{"compound": "BaYb2NiO5", "system": "(100) film, about 7 Å thick, with Pt for the outermost Ni", "method": "PBEsol", "remark": "doubtful", "magnetic moment [μB per atom]": 0.22}
{"compound": "BiTe2", "space_group": "#12", "method": "PBEsol+D3(BJ)", "remark": "doubtful: the gap is so narrow that the bands may be inverted", "electron effective mass [electron masses]": 0.09}
{"compound": "Al5BN3As3", "space_group": "#156", "system": "P_N (site 1 of 3), substituted fraction x = 1/12", "method": "r2SCAN+rVV10", "substitution energy [eV]": 1.24}
{"compound": "LaAuAs(11-20) surface", "space_group": "#156", "system": "6.6 Å thick film", "method": "PBEsol", "density of states within about 0.2 eV of the Fermi level [states/eV per atom]": 0.535}
{"compound": "AgIn5", "space_group": "#123", "method": "PBEsol", "formation energy [eV per atom]": 0.00}
{"compound": "geikielite (magnesium titanium trioxide)", "system": "Cd_Mg, substituted fraction x = 1/8", "method": "HSE06", "calculated widest gap near the Fermi level [eV]": 5.078, "calculated gap between filled and empty levels [eV]": 5.078, "experimental value": "undoped MgTiO3 (R-3): band gap 3.7 eV (298 K)"}
{"compound": "Y8IrZn2", "space_group": "P-1", "method": "HSE06", "density of states within about 0.4 eV of the Fermi level [states/eV per atom]": 0.589}
{"compound": "KGa3", "space_group": "#22", "system": "v_K× (16-fold site), 24-atom supercell, K-rich conditions", "method": "PBEsol", "formation energy [eV]": 0.87}